{"compound": "rhombohedral Ag2PdBa (11-20)", "space_group": "No. 166", "system": "9.3 Å thick film", "method": "r2SCAN", "average nearest-neighbor distance [Å]": 2.841, "slab thickness between the outermost nuclei [Å]": 7.028, "shortest nearest-neighbor distance [Å]": 2.692}
{"compound": "tetragonal Bi2AuSm (100)", "space_group": "No. 129", "system": "4.6 Å thick film", "method": "PBEsol", "average nearest-neighbor distance [Å]": 2.881, "slab thickness between the outermost nuclei [Å]": 3.538, "shortest nearest-neighbor distance [Å]": 2.801}
{"compound": "trigonal Ni2Co (0001)", "space_group": "No. 164", "system": "18.0 Å thick film", "method": "PBEsol", "average nearest-neighbor distance [Å]": 2.437, "slab thickness between the outermost nuclei [Å]": 15.99, "shortest nearest-neighbor distance [Å]": 2.424}
{"compound": "rock-salt GdP (001)", "system": "11.3 Å thick film", "method": "PBEsol", "average nearest-neighbor distance [Å]": 2.794, "slab thickness between the outermost nuclei [Å]": 8.539, "shortest nearest-neighbor distance [Å]": 2.760}
{"compound": "tetragonal InAg4Sc5 (110)", "space_group": "No. 123", "system": "7.2 Å thick film", "method": "r2SCAN", "average nearest-neighbor distance [Å]": 2.892, "slab thickness between the outermost nuclei [Å]": 5.311, "shortest nearest-neighbor distance [Å]": 2.784}
{"compound": "monoclinic Zn3Se2Te (010)", "space_group": "No. 9", "system": "12.3 Å thick film", "method": "HSE06", "average nearest-neighbor distance [Å]": 2.468, "slab thickness between the outermost nuclei [Å]": 10.80, "shortest nearest-neighbor distance [Å]": 2.393}
{"compound": "tetragonal MnCrV4 (110)", "space_group": "No. 123", "system": "8.1 Å thick film", "method": "r2SCAN", "average nearest-neighbor distance [Å]": 2.397, "slab thickness between the outermost nuclei [Å]": 6.027, "shortest nearest-neighbor distance [Å]": 2.338}
{"compound": "WFePt2", "space_group": "I4/mmm", "system": "(100) surface, 7.5 Å film", "method": "PBEsol", "average nearest-neighbor distance [Å]": 2.563, "slab thickness between the outermost nuclei [Å]": 5.631, "shortest nearest-neighbor distance [Å]": 2.492}
{"compound": "hexagonal CoFe5Mn2 (11-20)", "space_group": "No. 187", "system": "3.7 Å thick film", "method": "PBEsol", "remark": "doubtful: the cells may differ in a second way, such as a distortion that only some of them made, so their differences needn't come from the stated change", "average nearest-neighbor distance [Å]": 2.341, "slab thickness between the outermost nuclei [Å]": 2.904, "shortest nearest-neighbor distance [Å]": 2.315}
{"compound": "LaAuIn", "system": "(001) film, about 12 Å thick (on the ordered crystal's own axes), with Ca for the outermost La", "method": "PBEsol", "average nearest-neighbor distance [Å]": 2.887, "vertical distance between the top and bottom atoms [Å]": 11.02, "nearest-neighbor distance between a substituted site and the rest of the film [Å]": 3.037}
{"compound": "orthorhombic Al6Cu2RuW (010)", "space_group": "No. 38", "system": "8.5 Å thick film", "method": "r2SCAN", "average nearest-neighbor distance [Å]": 2.528, "slab thickness between the outermost nuclei [Å]": 6.829, "shortest nearest-neighbor distance [Å]": 2.450}
{"compound": "ZnRh5", "system": "(101) surface slab, approx. thickness: 10 Å, orientation: {331} (parent cubic basis), substitution: Ir for outermost Rh", "method": "PBEsol", "average nearest-neighbor distance [Å]": 2.585, "vertical distance between the top and bottom atoms [Å]": 9.336, "nearest-neighbor distance between a substituted site and the rest of the film [Å]": 2.533}
{"compound": "monoclinic Ga2HgSe2 (010)", "space_group": "No. 12", "system": "5.6 Å thick film", "method": "PBEsol", "average nearest-neighbor distance [Å]": 2.522, "slab thickness between the outermost nuclei [Å]": 4.136, "shortest nearest-neighbor distance [Å]": 2.290}
{"compound": "MnGaGe", "space_group": "I4/mmm", "system": "(001) surface, 17.2 Å film", "method": "PBEsol", "average nearest-neighbor distance [Å]": 2.530, "slab thickness between the outermost nuclei [Å]": 15.34, "shortest nearest-neighbor distance [Å]": 2.478}
{"compound": "NiSrF4", "system": "(010) surface slab, film thickness ~7 Å, plane indexed on the ordered lattice, Br replacing the outermost F atoms", "method": "PBEsol", "average nearest-neighbor distance [Å]": 2.110, "vertical distance between the top and bottom atoms [Å]": 7.077, "nearest-neighbor distance between a substituted site and the rest of the film [Å]": 2.396}
{"compound": "PbLiCsSe2", "system": "(001) surface slab, film thickness ~10 Å, plane indexed on the ordered lattice, K replacing the outermost Cs atoms", "method": "PBEsol", "average nearest-neighbor distance [Å]": 2.749, "vertical distance between the top and bottom atoms [Å]": 6.115, "nearest-neighbor distance between a substituted site and the rest of the film [Å]": 3.272}
{"compound": "tetragonal Ga4CuCo5 (110)", "space_group": "No. 123", "system": "4.0 Å thick film", "method": "PBEsol", "average nearest-neighbor distance [Å]": 2.420, "slab thickness between the outermost nuclei [Å]": 2.907, "shortest nearest-neighbor distance [Å]": 2.375}
{"compound": "tetragonal Nb2S (100)", "space_group": "No. 129", "system": "8.3 Å thick film", "method": "r2SCAN", "average nearest-neighbor distance [Å]": 2.528, "slab thickness between the outermost nuclei [Å]": 6.881, "shortest nearest-neighbor distance [Å]": 2.421}
{"compound": "rhombohedral RuCaO3 (11-20)", "space_group": "No. 167", "system": "11.0 Å thick film", "method": "PBEsol", "average nearest-neighbor distance [Å]": 2.005, "slab thickness between the outermost nuclei [Å]": 10.18, "shortest nearest-neighbor distance [Å]": 1.865}
{"compound": "monoclinic Al5Ag3 (010)", "space_group": "No. 8", "system": "5.8 Å thick film", "method": "r2SCAN", "average nearest-neighbor distance [Å]": 2.662, "slab thickness between the outermost nuclei [Å]": 4.418, "shortest nearest-neighbor distance [Å]": 2.610}
{"compound": "MgAu7Al2", "space_group": "I4/mmm", "system": "(110) surface, 6.4 Å film", "method": "r2SCAN", "average nearest-neighbor distance [Å]": 2.633, "slab thickness between the outermost nuclei [Å]": 4.354, "shortest nearest-neighbor distance [Å]": 2.565}
{"compound": "hexagonal AlMn3Nb2 (10-10)", "space_group": "No. 194", "system": "4.2 Å thick film", "method": "PBEsol", "average nearest-neighbor distance [Å]": 2.368, "slab thickness between the outermost nuclei [Å]": 3.195, "shortest nearest-neighbor distance [Å]": 2.059}
{"compound": "Cu2GeSeTe2", "space_group": "Imm2", "system": "(100) surface, 4.2 Å film", "method": "r2SCAN", "average nearest-neighbor distance [Å]": 2.397, "slab thickness between the outermost nuclei [Å]": 2.909, "shortest nearest-neighbor distance [Å]": 2.300}
{"compound": "RhTaO4", "space_group": "P2/c", "system": "(001) surface, 7.7 Å film", "method": "HSE06", "average nearest-neighbor distance [Å]": 1.914, "slab thickness between the outermost nuclei [Å]": 6.709, "shortest nearest-neighbor distance [Å]": 1.832}